Relaxed structures from a DFT study of interstitial W in InAlP2 (P-4m2)

They can include metastable forms and reference structures, such as a clean host or a free molecule. Learned potentials proposed many of the starting structures, and made any amorphous part.

A periodic cell (Al12In12P24W, charge +4, atomic moments summing to 1.5 μB), relaxed in r2SCAN:
49
Lattice="-4.0164 -8.0328 -5.6938 4.0164 -8.0328 5.6938 -8.0328 4.0164 5.6938" pbc="T T T"
W -4.019 -8.04 -2.869
Al -6.143 -5.92 -2.869
P -2.045 -12.11 -1.572
P -6.027 -8.055 -1.613
P -2.006 -8.054 -1.608
P -2.021 -3.993 -1.557
P -6.025 -4.011 -1.538
In -8.019 -4.004 0.009
In -4.022 -4.04 -0.014
In -4.026 -8.056 0.208
P -7.983 -6.018 1.535
P -7.984 -1.995 1.52
P -4.045 -2.034 1.504
P 0.017 -14.064 1.564
P -4.016 -10.121 1.553
P -0.027 -10.104 1.56
P -4.026 -5.995 1.569
P -0.026 -5.992 1.556
P -0.009 -2.028 1.563
Al -6.02 -10.061 2.833
Al -9.935 -6.146 2.827
Al -2.123 -2.155 2.814
Al -6.008 -2.034 2.832
Al -9.92 -1.904 2.808
Al -2.026 -10.058 2.861
Al -6.016 -6.047 2.876
Al -2.029 -6.048 2.859
P -5.959 -12.066 4.109
P -5.984 -8.072 4.118
P -2.007 -8.053 4.108
P 1.939 -8.057 4.083
P -2.041 -4.063 4.149
P -6.047 -4.028 4.128
P -5.947 0.005 4.085
In -8.024 -7.916 5.533
In -7.985 -0.151 5.527
In -0.031 -8.06 5.67
In -3.983 -8.021 5.675
In -4.04 -4.054 5.691
In -0.032 -4.042 5.663
In -7.894 -4.034 5.814
In -4.13 -0.033 5.813
P -4.008 -6.043 7.234
P -0.02 -6.045 7.185
P -4.003 -2.06 7.245
Al -6.004 -6.044 8.49
Al -1.999 -6.018 8.492
Al -6.02 -2.038 8.5
In -4.023 -4.035 11.133

A periodic cell (Al12In12P24W, charge +2, atomic moments summing to 1.6 μB), relaxed in r2SCAN with forces of up to 0.21 eV/Å left:
49
Lattice="-4.0164 -8.0328 -5.6938 4.0164 -8.0328 5.6938 -8.0328 4.0164 5.6938" pbc="T T T"
Al -6.011 -6.108 -2.87
Al -1.995 -10.199 -2.751
Al -1.995 -5.863 -2.726
P -5.872 -4.029 -1.663
P -2.036 -8.038 -1.609
P -2.037 -12.142 -1.476
P -6.072 -8.035 -1.511
P -1.985 -3.905 -1.488
In -7.751 -4.052 -0.117
In -4.069 -8.047 0.008
In -3.981 -3.999 0.053
W -10.069 -4.023 1.443
P -0.039 -10.045 1.498
P -4.035 -6.031 1.538
P -0.058 -6.027 1.524
P 0.081 -14.162 1.567
P -4.047 -10.055 1.571
P -8.086 -5.998 1.576
P -8.115 -2.061 1.563
P -4.045 -1.992 1.569
P 0.05 -1.929 1.592
Al -2.021 -10.003 2.814
Al -6.03 -6.001 2.849
Al 1.954 -6.019 2.799
Al -6.036 -10.028 2.914
Al -2.047 -6.024 2.857
Al -6.052 -2.047 2.856
Al -2.03 -1.972 2.865
P -6.054 -8.008 4.142
P 1.783 -8.028 4.061
P -6.004 -4.023 4.146
P -2.013 -4.005 4.117
P -6.041 -0.028 4.146
P -2.082 -8.035 4.152
P -6.035 -12.041 4.328
In 3.706 -8.059 5.521
In -8.01 -4.013 5.647
In -8.013 -8.083 5.715
In -4.079 -8.016 5.719
In -3.999 -4.008 5.7
In -0.061 -4.027 5.724
In -7.985 0.033 5.738
In -4.064 -0.033 5.728
In -0.141 -8.012 5.753
P -4.009 -6.004 7.282
P -0.027 -6.008 7.295
P -4.025 -2.029 7.297
Al -6.065 -6.014 8.476
Al -2.017 -6.026 8.627

A periodic cell (Al12In12P24W), relaxed in r2SCAN with forces of up to 0.11 eV/Å left:
49
Lattice="-4.0164 -8.0328 -5.6938 4.0164 -8.0328 5.6938 -8.0328 4.0164 5.6938" pbc="T T T"
Al -5.989 -6.092 -2.88
Al -1.995 -10.129 -2.745
Al -1.994 -5.947 -2.743
P -2.019 -8.048 -1.579
P -5.899 -4.026 -1.639
P -1.996 -12.121 -1.511
P -6.06 -8.03 -1.522
P -1.973 -3.956 -1.51
In -7.843 -4.027 -0.157
In -8.069 -7.994 0.032
In -4.032 -8.022 -0.023
In -3.973 -4 0.037
P 0.002 -10.051 1.5
P -4.017 -10.039 1.538
P -4.028 -6.026 1.549
P -0.019 -6.019 1.528
W -10.046 -4.017 1.462
P 0.076 -14.137 1.6
P -8.085 -5.967 1.585
P -8.095 -2.064 1.579
P -4.023 -1.995 1.572
P 0.074 -1.946 1.615
Al -1.992 -10.019 2.799
Al -6.05 -6 2.842
Al -2.019 -6.025 2.844
Al -6.056 -2.033 2.841
Al -1.985 -1.972 2.848
Al -6.018 -10.036 2.861
P -6.034 -8.028 4.125
P -2.039 -8.043 4.131
P 1.891 -8.042 4.07
P -5.997 -4.016 4.141
P -1.998 -4.011 4.118
P -6.033 -0.009 4.137
P -6 -12.045 4.172
In 3.851 -8.042 5.526
In -8.021 -4.01 5.642
In -7.998 -8.114 5.723
In -4.048 -8.077 5.706
In -0.068 -8.033 5.718
In -3.995 -4.013 5.689
In -0.014 -4.027 5.697
In -7.987 0.068 5.74
P -4.003 -6.032 7.239
P -4.011 -2.007 7.249
P -0.003 -6.023 7.259
Al -6.032 -6.041 8.487
Al -6.041 -2.005 8.495
Al -2.008 -6.027 8.573

A periodic cell (Al12In12P24W, charge -2), relaxed in r2SCAN with forces of up to 0.12 eV/Å left:
49
Lattice="-4.0164 -8.0328 -5.6938 4.0164 -8.0328 5.6938 -8.0328 4.0164 5.6938" pbc="T T T"
Al -5.958 -6.115 -2.924
Al -2.192 -5.937 -2.828
Al -1.968 -10.111 -2.706
P -5.834 -4.044 -1.658
P -2.029 -8.02 -1.62
P -1.963 -3.972 -1.565
P -1.981 -12.108 -1.487
P -6.063 -8.021 -1.498
In -7.73 -3.918 -0.094
In -8.076 -7.981 0.047
In -4.005 -8.007 -0.029
In -3.914 -4.005 0.018
In 0.03 -12.232 0.071
W -10.144 -4.018 1.389
P 0.004 -14.338 1.453
P -0.006 -10.085 1.488
P -4.015 -10.013 1.537
P -0.026 -5.984 1.494
P -4.028 -6.012 1.566
P -8.088 -5.919 1.558
P -8.126 -2.027 1.586
P -4.016 -1.993 1.561
P 0.095 -1.923 1.796
Al -1.982 -10.022 2.807
Al 1.978 -9.985 2.842
Al -6.069 -5.959 2.844
Al -2.001 -6.029 2.843
Al 1.96 -6 2.823
Al -6.059 -2.018 2.83
Al -5.993 -9.973 2.89
Al -1.993 -1.964 2.879
P -6.056 -7.964 4.13
P -2.029 -8.037 4.145
P 1.872 -7.955 4.105
P -2.007 -4.015 4.14
P -6.024 -0.024 4.135
P -5.814 -11.886 4.246
P -6.014 -3.986 4.151
In -8.031 3.134 5.058
In -4.059 -8.049 5.698
In -0.038 -7.968 5.75
In -8.058 -4.012 5.655
In -4.006 -4.007 5.717
In -0.005 -4.041 5.728
In -7.997 0.174 5.728
P -4.03 -6.024 7.248
P -0.059 -6 7.345
P -4.013 -1.986 7.275
Al -2.105 -5.939 8.712

A periodic cell (Al12In12P24W, charge +6), relaxed in r2SCAN with forces of up to 0.20 eV/Å left:
49
Lattice="-4.0164 -8.0328 -5.6938 4.0164 -8.0328 5.6938 -8.0328 4.0164 5.6938" pbc="T T T"
W -4.018 -8.049 -2.861
Al -6.182 -5.886 -2.873
P -2.055 -12.113 -1.562
P -5.946 -8.062 -1.611
P -2.087 -8.039 -1.609
P -2.034 -3.982 -1.563
P -6.013 -4.007 -1.528
In -8.015 -4.003 0.006
In -4.019 -4.037 -0.006
In -4.032 -8.052 0.311
P -7.969 -6.008 1.534
P -7.979 -2.001 1.517
P -4.048 -2.023 1.499
P -0.005 -14.153 1.567
P -4.019 -10.149 1.571
P -0.035 -10.113 1.576
P -4.026 -5.964 1.59
P -0.03 -5.984 1.568
P 0.004 -1.945 1.566
Al -6.029 -10.055 2.834
Al -9.901 -6.181 2.818
Al -2.159 -2.189 2.813
Al -6.006 -2.037 2.836
Al -9.894 -1.868 2.797
Al -2.033 -10.053 2.872
Al -6.013 -6.051 2.889
Al -2.03 -6.06 2.869
P -5.929 -12.064 4.092
P -5.973 -8.076 4.122
P -2.013 -8.057 4.117
P 1.912 -8.055 4.065
P -6.052 -4.028 4.123
P -5.938 0.012 4.069
P -2.025 -4.071 4.152
In -8.01 -7.841 5.493
In -7.984 -0.231 5.474
In -0.038 -8.061 5.661
In -3.982 -8.017 5.681
In -4.038 -4.055 5.68
In -0.031 -4.048 5.674
In -7.826 -4.037 5.863
In -4.199 -0.039 5.852
P -0.03 -6.061 7.182
P -4.007 -6.038 7.222
P -3.999 -2.073 7.239
Al -5.994 -6.036 8.473
Al -2.009 -6.013 8.481
Al -6.011 -2.033 8.493
In -4.023 -4.026 11.029

A periodic cell (Al12In12P24W, charge -1, atomic moments summing to 0.3 μB), relaxed in r2SCAN with forces of up to 0.12 eV/Å left:
49
Lattice="-4.0164 -8.0328 -5.6938 4.0164 -8.0328 5.6938 -8.0328 4.0164 5.6938" pbc="T T T"
P -3.93 -6.136 -4.103
Al -5.969 -6.1 -2.879
Al -1.992 -10.136 -2.727
Al -1.998 -5.943 -2.724
P -5.863 -4.03 -1.651
P -2.021 -8.053 -1.601
P -1.995 -12.143 -1.522
P -6.053 -8.031 -1.511
P -1.964 -3.931 -1.526
In -7.825 -4.019 -0.172
In -8.071 -7.986 0.043
In -4.008 -8.024 -0.021
In -3.951 -3.999 0.035
P -0.002 -10.056 1.485
P -4.015 -10.045 1.547
P -0.027 -6.01 1.514
W -10.042 -4.016 1.46
P -4.029 -6.023 1.554
P -8.088 -5.95 1.584
P -8.102 -2.076 1.583
P -4.021 -1.994 1.576
P 0.084 -1.927 1.618
Al -1.983 -10.02 2.798
Al -6.056 -5.996 2.846
Al -2.015 -6.028 2.843
Al 1.975 -6.029 2.799
Al -6.063 -2.034 2.843
Al -6.02 -10.048 2.87
Al -1.976 -1.965 2.851
P -6.042 -8.031 4.124
P -2.048 -8.043 4.134
P 1.85 -8.04 4.056
P -6.004 -4.014 4.148
P -1.992 -4.01 4.118
P -6.03 -0.005 4.136
P -6.002 -12.047 4.193
In 3.83 -8.062 5.503
In -8.045 -4.005 5.64
In -8.005 -8.137 5.728
In -4.061 -8.086 5.713
In -0.079 -8.028 5.724
In -3.994 -4.009 5.687
In -0.002 -4.028 5.697
In -7.988 0.092 5.739
P -4.003 -6.026 7.238
P 0.005 -6.02 7.269
P -4.017 -2.008 7.254
Al -6.042 -6.029 8.481
Al -2.009 -6.017 8.579

A periodic cell (Al12In12P24W, charge -1, atomic moments summing to 2 μB), relaxed in r2SCAN with forces of up to 0.13 eV/Å left:
49
Lattice="-4.0164 -8.0328 -5.6938 4.0164 -8.0328 5.6938 -8.0328 4.0164 5.6938" pbc="T T T"
W -4.011 -8.101 -3.275
Al -2 -10 -2.815
Al -6.03 -6.003 -2.806
Al -2.015 -6.034 -2.837
P -2.012 -12.049 -1.577
P -2.03 -4.009 -1.58
P -5.944 -8.011 -1.491
P -2.084 -8.007 -1.475
P -6.048 -4.013 -1.473
In -3.989 -12.046 -0.002
In -8.005 -8.004 0.04
In -8.087 -4.008 0.038
In -3.992 -4.003 0.014
In -0.036 -8.021 0.063
In -4.012 -8.005 0.19
P -0.033 -10.102 1.505
P -0.025 -5.955 1.511
P -3.997 -10.086 1.601
P -8.028 -5.999 1.601
P -4.004 -5.943 1.638
P -8.038 -2.003 1.579
P -3.998 -2.002 1.571
P -0.01 -13.833 1.667
P -0.009 -2.359 1.733
Al -6.021 -10.057 2.837
Al -6.01 -2.018 2.837
Al -1.984 -10.078 2.881
Al -6.022 -5.991 2.881
Al -1.977 -5.976 2.885
Al -2.02 -2.004 2.894
P 1.939 -8.042 3.989
P -6.004 -12.074 4.075
P -5.978 -8.039 4.11
P -1.968 -8.033 4.131
P -5.946 0 4.097
P -6.064 -3.999 4.178
P -2.026 -4 4.212
In -8.01 0.035 5.544
In -8.027 -8.076 5.582
In -3.98 -8.055 5.684
In 0.06 -8.046 5.697
In -4.042 -4.025 5.717
P -4.021 -6.049 7.237
P 0.034 -6.033 7.229
P -4.019 -2.004 7.252
Al -6.064 -6.065 8.47
Al -1.979 -6.039 8.485
Al -6.063 -1.972 8.484
In -4.072 -4.089 11.175

A periodic cell (Al12In12P24W, charge +1, atomic moments summing to 0.8 μB), relaxed in r2SCAN with forces of up to 0.11 eV/Å left:
49
Lattice="-4.0164 -8.0328 -5.6938 4.0164 -8.0328 5.6938 -8.0328 4.0164 5.6938" pbc="T T T"
Al -6.016 -6.095 -2.876
Al -1.98 -10.136 -2.742
Al -2.042 -5.946 -2.739
P -5.887 -4.028 -1.652
P -2.039 -8.048 -1.555
P -2.04 -12.117 -1.508
P -6.063 -8.03 -1.519
P -1.981 -3.954 -1.514
In -7.775 -4.055 -0.117
In -0.006 -12.101 0.021
In -4.066 -8.034 0.017
In -3.974 -4.002 0.041
P -0.029 -10.05 1.515
P -0.054 -6.024 1.528
W -10.069 -4.024 1.458
P 0.041 -14.134 1.571
P -4.053 -10.051 1.578
P -8.082 -5.994 1.566
P -4.044 -6.021 1.554
P -8.115 -2.079 1.566
P -4.034 -1.995 1.568
P 0.066 -1.929 1.572
Al -2.021 -10.007 2.818
Al 1.955 -6.017 2.801
Al -6.059 -2.05 2.843
Al -2.001 -1.964 2.846
Al -6.046 -10.043 2.924
Al -6.052 -6.001 2.853
Al -2.045 -6.022 2.859
P 1.815 -8.034 4.06
P -2.013 -3.998 4.117
P -6.033 -0.03 4.138
P -6.061 -8.013 4.15
P -2.079 -8.035 4.155
P -6.011 -4.022 4.154
P -6.027 -12.045 4.312
In 3.737 -8.021 5.54
In -4.081 -8.042 5.733
In -0.12 -8.018 5.741
In -8.021 -4.021 5.661
In -4.003 -4.008 5.7
In -0.048 -4.017 5.716
In -7.987 0.039 5.73
In -4.052 -0.013 5.725
P -4.009 -6.01 7.278
P -0.03 -6.009 7.28
P -4.027 -2.021 7.288
Al -6.056 -6.034 8.491
Al -2.014 -6.018 8.625

A periodic cell (Al12In12P24W, charge +1, atomic moments summing to 2.1 μB), relaxed in r2SCAN with forces of up to 0.14 eV/Å left:
49
Lattice="-4.0164 -8.0328 -5.6938 4.0164 -8.0328 5.6938 -8.0328 4.0164 5.6938" pbc="T T T"
W -4.001 -8.035 -3.213
Al -6.078 -5.933 -2.81
P -5.932 -8.034 -1.55
P -2.004 -12.095 -1.536
P -2.078 -8.031 -1.548
P -6.063 -3.991 -1.463
P -2.016 -3.975 -1.528
In -4.006 -12.059 0.006
In -8.038 -8.029 0.016
In -8.093 -3.994 0.042
In -4.014 -4.011 0.017
In 0.01 -8.031 0.051
In -4.005 -8.03 0.174
P -0.027 -10.083 1.53
P -0.022 -5.98 1.529
P -4.004 -10.09 1.588
P -8.019 -6.02 1.56
P -4.008 -5.975 1.603
P -8.033 -1.984 1.565
P -4.007 -2.007 1.559
P -0.009 -13.793 1.709
P 0.001 -2.28 1.71
Al -6.028 -10.048 2.829
Al -6.015 -2.018 2.838
Al -1.999 -10.065 2.879
Al -9.99 -6.107 2.865
Al -6.022 -6.01 2.862
Al -1.994 -6.013 2.875
Al -2.051 -2.103 2.879
Al -9.996 -1.926 2.865
P 1.956 -8.037 4.042
P -6.003 -12.058 4.087
P -5.981 -8.039 4.105
P -1.976 -8.04 4.133
P -6.056 -4.01 4.15
P -5.969 0.005 4.094
P -2.034 -4.048 4.214
In -7.998 -8.018 5.591
In -7.995 -0.015 5.582
In -3.984 -8.034 5.675
In 0.033 -8.042 5.694
In -4.055 -4.035 5.714
P -4.028 -6.045 7.238
P 0.011 -6.034 7.235
P -4.015 -2.008 7.234
Al -6.042 -6.045 8.493
Al -2.004 -6.027 8.493
Al -6.038 -1.997 8.492
In -4.047 -4.019 11.203

A periodic cell (Al12In12P24W, charge +3, atomic moments summing to 0.7 μB), relaxed in r2SCAN with forces of up to 0.15 eV/Å left:
49
Lattice="-4.0164 -8.0328 -5.6938 4.0164 -8.0328 5.6938 -8.0328 4.0164 5.6938" pbc="T T T"
P -3.818 -6.048 -3.989
Al -6.048 -6.009 -2.92
W -4.182 -8.187 -2.821
Al -1.963 -10.021 -2.745
P -2.041 -7.78 -1.698
P -6.031 -4.086 -1.554
P -2.039 -12.038 -1.529
P -6.13 -8.14 -1.55
P -1.988 -3.854 -1.521
In 0.03 -8.071 0.043
In -4.025 -4.088 -0.033
In -8.021 -3.983 0.019
In -3.953 -8.117 0.142
In -8.174 -7.999 0.173
P -4.051 -6.049 1.548
P -0.035 -6.006 1.526
P -4.036 -2.067 1.488
P -7.875 -1.924 1.47
P -4.011 -10.138 1.574
P -0.008 -10.081 1.572
P -8.041 -5.961 1.606
P -0.014 -2.081 1.578
Al -2.04 -6.076 2.826
Al 1.988 -5.974 2.821
Al -2.165 -2.214 2.844
Al -5.968 -2.014 2.839
Al -9.758 -1.711 2.805
Al -2.008 -10.107 2.869
Al -6.019 -10.045 2.86
Al -6.035 -6.038 2.885
P -1.991 -8.072 4.085
P 1.96 -7.955 4.118
P -6.052 -4.012 4.135
P -5.949 0.022 4.105
P -5.993 -12.048 4.153
P -6.012 -8.057 4.151
P -2.067 -4.119 4.162
In -8.033 -8.007 5.647
In -3.964 -7.956 5.643
In -7.981 -0.103 5.56
In -0.032 -8.063 5.677
In -0.046 -4.06 5.677
In -4.069 -4.009 5.716
P 0.004 -6.059 7.208
P -3.993 -6.003 7.248
P -4.014 -2.016 7.275
Al -1.983 -5.994 8.521
Al -5.986 -5.932 8.52
In -4.044 -3.914 11.258

A periodic cell (Al12In12P24W, charge +3, atomic moments summing to 2.1 μB), relaxed in r2SCAN with forces of up to 0.12 eV/Å left:
49
Lattice="-4.0164 -8.0328 -5.6938 4.0164 -8.0328 5.6938 -8.0328 4.0164 5.6938" pbc="T T T"
Al -6.115 -5.978 -2.879
W -3.997 -8.067 -2.816
P -2.034 -12.111 -1.563
P -6.096 -8.063 -1.616
P -1.954 -8.051 -1.587
P -6.028 -4.033 -1.57
P -2.012 -4.021 -1.573
In -8.009 -4.018 0
In -4.023 -4.041 -0.038
In 0.079 -8.03 0.121
In -4.08 -8.036 0.171
P 0.017 -14.076 1.538
P -4.02 -10.105 1.534
P -7.985 -6.015 1.548
P -7.984 -2.007 1.518
P -4.048 -2.04 1.491
P 0.011 -2.02 1.549
P -0.015 -10.094 1.561
P -4.033 -5.989 1.565
P -0.015 -5.969 1.56
Al -6.013 -10.065 2.835
Al -2.025 -10.061 2.846
Al -9.941 -6.142 2.83
Al -2.024 -6.04 2.846
Al -2.121 -2.112 2.814
Al -9.933 -1.95 2.81
Al -6.007 -2.037 2.839
Al -6.018 -6.037 2.881
P -5.957 -12.075 4.106
P -5.987 -8.07 4.121
P -2.011 -8.051 4.098
P 1.944 -8.072 4.08
P -6.06 -4.027 4.149
P -2.05 -4.046 4.133
P -5.94 -0.007 4.104
In -8.019 -7.939 5.564
In -7.991 -0.08 5.557
In -0.03 -8.06 5.663
In -3.984 -8.032 5.676
In -4.043 -4.051 5.693
In -0.038 -4.042 5.654
In -4.087 -0.031 5.821
P -4.003 -6.049 7.235
P -0.015 -6.044 7.179
P -4.005 -2.064 7.26
Al -6.002 -6.061 8.495
Al -1.99 -6.039 8.499
Al -6.024 -2.041 8.511
In -4.02 -3.941 11.146

A periodic cell (Al12In12P24W, charge +5, atomic moments summing to 0.7 μB), relaxed in r2SCAN with forces of up to 0.13 eV/Å left:
49
Lattice="-4.0164 -8.0328 -5.6938 4.0164 -8.0328 5.6938 -8.0328 4.0164 5.6938" pbc="T T T"
W -4.02 -8.044 -2.869
Al -6.158 -5.917 -2.86
P -2.055 -12.111 -1.575
P -5.979 -8.056 -1.602
P -2.054 -8.049 -1.598
P -2.025 -3.989 -1.563
P -6.011 -4.009 -1.542
In -8.007 -4.008 0.004
In -4.017 -4.031 -0.01
In -4.028 -8.052 0.274
P -7.979 -6.013 1.535
P -7.978 -2.007 1.521
P -4.044 -2.024 1.506
P 0.02 -14.119 1.556
P -4.02 -10.138 1.565
P -0.033 -10.104 1.569
P -4.027 -5.973 1.582
P -0.03 -5.989 1.563
P -0.007 -1.973 1.555
Al -6.029 -10.054 2.833
Al -9.921 -6.152 2.83
Al -2.134 -2.164 2.814
Al -6.005 -2.037 2.831
Al -9.906 -1.895 2.803
Al -2.03 -10.051 2.869
Al -6.019 -6.052 2.881
Al -2.031 -6.052 2.868
P -5.935 -12.066 4.094
P -5.984 -8.074 4.125
P -2.014 -8.052 4.116
P 1.919 -8.056 4.072
P -2.032 -4.063 4.148
P -6.05 -4.03 4.122
P -5.944 0.006 4.075
In -8.027 -7.874 5.516
In -7.984 -0.19 5.504
In -0.037 -8.058 5.669
In -3.987 -8.026 5.683
In -4.039 -4.056 5.683
In -0.031 -4.048 5.669
In -7.861 -4.032 5.832
In -4.169 -0.037 5.833
P -0.02 -6.053 7.188
P -4.008 -6.042 7.225
P -4.003 -2.069 7.24
Al -5.997 -6.042 8.482
Al -2.004 -6.019 8.483
Al -6.015 -2.037 8.496
In -4.021 -4.03 11.059

A periodic cell (Al12In12P24W, charge +3, atomic moments summing to 2.4 μB), relaxed in r2SCAN with forces of up to 0.22 eV/Å left:
49
Lattice="-4.0164 -8.0328 -5.6938 4.0164 -8.0328 5.6938 -8.0328 4.0164 5.6938" pbc="T T T"
Al -2.021 -9.994 -2.857
Al -6.013 -6.036 -2.836
P -1.806 -4.02 -1.723
P -1.997 -12.029 -1.627
P -6.034 -8.053 -1.601
P -2.037 -8.021 -1.551
P -6.009 -4.007 -1.442
In -8.32 -4.027 -0.28
In -3.713 -4.037 -0.225
In -3.988 -12.033 -0.054
In -0.062 -12.06 -0.007
In -4.061 -8.06 -0.026
In -7.966 -7.996 -0.009
In -0.053 -8.041 -0.017
W -6.049 -4.012 1.389
P -4.023 -10.053 1.543
P -0.016 -10.054 1.525
P -4.116 -5.955 1.511
P -0.031 -6.023 1.501
P -7.946 -5.926 1.542
P -7.92 -2.107 1.516
P -4.098 -2.077 1.502
P -0.01 -1.981 1.526
P 0.007 -14.042 1.552
Al -6.077 -10.038 2.735
Al -2.011 -10.01 2.843
Al -2.031 -5.986 2.809
Al 1.964 -6.017 2.817
Al -10.008 -2.083 2.786
Al -2.018 -2.038 2.819
Al -6.024 -6.198 2.976
Al -5.998 -1.84 2.972
P -6.248 -12.048 3.994
P -6.043 -4.026 4.05
P -2.032 -8.001 4.082
P 1.959 -8.035 4.1
P -1.99 -4.013 4.099
P -6.048 -8.158 4.189
P -5.984 0.129 4.169
In -0.046 -8.007 5.644
In -3.977 -4.001 5.618
In -3.98 -8.066 5.654
In 3.895 -8.009 5.705
In -7.973 0.024 5.718
P -4.038 -6.028 7.142
P 0.023 -6.003 7.217
P -4.081 -1.995 7.172
Al -2.028 -6.015 8.414
Al -6.021 -5.977 8.453

A periodic cell (Al12In12P24W, charge -1, atomic moments summing to 0.6 μB), relaxed in r2SCAN with forces of up to 0.16 eV/Å left:
49
Lattice="-4.0164 -8.0328 -5.6938 4.0164 -8.0328 5.6938 -8.0328 4.0164 5.6938" pbc="T T T"
Al -2.096 -10.08 -2.905
Al -2.051 -6.006 -2.896
Al -5.969 -5.988 -2.684
P -2.162 -12.13 -1.687
P -2.021 -8.044 -1.63
P -2.05 -3.989 -1.61
P -5.995 -8.068 -1.542
P -6.037 -3.934 -1.5
In -0.135 -12.082 -0.113
In -3.984 -8.076 -0.034
In -8.094 -3.992 0
In -0.085 -4.014 0.004
In -4.014 -3.936 -0.017
In -4.029 -12.144 0.296
P -4.117 -6.016 1.443
P -0.077 -14.022 1.55
P -0.055 -10.074 1.465
P -8.092 -6.026 1.525
P -0.042 -6.048 1.47
P -8.053 -1.974 1.531
P -0.058 -1.963 1.47
P -3.996 -10.017 1.596
P -4.015 -1.999 1.609
Al -2.145 -6.034 2.679
Al -6.039 -10.017 2.845
Al 1.927 -9.997 2.784
Al -6.081 -6.036 2.807
Al -1.965 -9.977 2.867
Al -1.967 -2.053 2.866
Al -6.066 -2.019 2.853
P 1.847 -7.958 4.013
P -1.908 -4.108 4.047
P -6.05 -8.02 4.129
P -1.922 -7.947 4.073
W -0.01 -6.023 4.057
P -6.011 -4.044 4.105
P -6.133 -11.985 4.189
P -6.095 -0.033 4.173
In -3.958 -7.992 5.638
In 3.823 -7.955 5.632
In -3.929 -4.073 5.599
In -8.043 -4.043 5.642
In -4.024 0.027 5.639
In -0.022 -7.901 6.006
P -3.943 -2.023 7.126
P -4.041 -6.008 7.25
P -0.036 -5.999 7.705
Al -5.941 -2.028 8.326
Al -2.143 -6.005 8.689

A periodic cell (Al12In12P24W, charge -2), relaxed in r2SCAN with forces of up to 0.15 eV/Å left:
49
Lattice="-4.0164 -8.0328 -5.6938 4.0164 -8.0328 5.6938 -8.0328 4.0164 5.6938" pbc="T T T"
P -3.876 -6.175 -3.891
Al -5.953 -6.095 -2.78
Al -1.964 -10.193 -2.56
Al -1.974 -5.852 -2.565
P -6.104 -4.036 -1.514
P -6.096 -8.017 -1.409
P -1.962 -8.018 -1.44
P -1.968 -12.19 -1.338
P -2.044 -3.892 -1.287
In -8.454 -4.052 -0.504
In -4.007 -7.942 0.002
In -4.047 -12.092 0.133
In 0.037 -8.034 0.104
In -8.165 -7.832 0.073
In 0.075 -12.248 0.19
In -4.154 -3.994 0.15
In 0.013 -3.836 0.244
P -3.936 -9.96 1.514
P 0.026 -10.099 1.604
W -10.04 -4.013 1.644
P -4.058 -6.027 1.673
P -0.018 -6.005 1.652
P -8.145 -5.888 1.709
P -8.166 -2.151 1.723
P -4.046 -1.998 1.705
P 0.126 -1.863 1.846
Al -6.057 -9.896 2.581
Al -1.983 -10.057 2.882
Al 2.026 -10.095 2.884
Al -6.119 -6.021 2.933
Al 2.006 -6.041 2.912
Al -6.126 -2.034 2.944
Al -2.025 -6.05 2.952
Al -1.971 -1.973 2.965
P -6.057 -12.095 3.186
P -6.07 -8.118 4.139
P 2.122 -8.084 4.137
P -1.972 -8.09 4.224
P -6.02 -4.033 4.238
P -2.002 -4.033 4.227
P -6.135 0.041 4.188
In -7.627 -12.073 5.227
In -4.073 -8.294 5.707
In 0.125 -8.138 5.709
In -4.007 -4.04 5.779
P -4.115 -6.199 7.132
P 0.088 -6.156 7.242
P -4.134 -1.91 7.167
Al -2.052 -6.254 8.285

A periodic cell (Al12In12P24W, charge -2, atomic moments summing to 1.1 μB), relaxed in r2SCAN with forces of up to 0.18 eV/Å left:
49
Lattice="-4.0164 -8.0328 -5.6938 4.0164 -8.0328 5.6938 -8.0328 4.0164 5.6938" pbc="T T T"
P -3.851 -6.173 -3.86
Al -5.963 -6.095 -2.78
Al -1.948 -10.258 -2.535
Al -1.975 -5.766 -2.513
P -1.954 -7.993 -1.461
P -6.077 -4.037 -1.519
P -6.093 -8.019 -1.415
P -1.96 -12.235 -1.325
P -2.023 -3.82 -1.258
In -8.407 -4.051 -0.454
In -3.998 -7.944 -0.005
In -8.179 -7.849 0.049
In 0.029 -8.036 0.111
In 0.092 -12.245 0.201
In -4.139 -3.991 0.15
In 0.05 -3.844 0.249
P -3.944 -9.975 1.501
P 0.033 -10.101 1.602
P -0.011 -5.998 1.644
P -4.054 -6.031 1.664
P -8.156 -5.914 1.718
W -10.053 -4.026 1.707
P -8.207 -2.144 1.725
P -4.063 -1.992 1.695
P 0.136 -1.859 1.849
Al -6.063 -9.92 2.579
Al -1.982 -10.061 2.866
Al -2.021 -6.052 2.938
Al -6.112 -6.031 2.928
Al 2.011 -6.046 2.902
Al -6.138 -2.037 2.929
Al -1.992 -1.967 2.949
P -6.056 -12.103 3.286
P -6.087 -8.13 4.12
P 2.112 -8.075 4.139
P -1.981 -8.095 4.204
P -6.04 -4.035 4.215
P -1.999 -4.028 4.203
P -6.145 0.035 4.16
In -7.67 -12.041 5.271
In -4.086 -8.291 5.682
In 0.105 -8.138 5.692
In -4.018 -4.039 5.747
In -0.031 -4.068 5.808
P -4.103 -6.192 7.113
P 0.084 -6.155 7.234
P -4.13 -1.922 7.15
Al -2.05 -6.244 8.28
Al -5.992 -6.06 8.569
